Formula & System & Method & Remark & (+2/0) charge transition level above the a-HfO2 VBM [eV] \\
\hline
O vacancy near the amorphous HfO2/amorphous SiO2 interface & 1.5 Å into the amorphous SiO2 from interface 1 & HSE06 & one site in one model; this method missed its lab check & 3.43 \\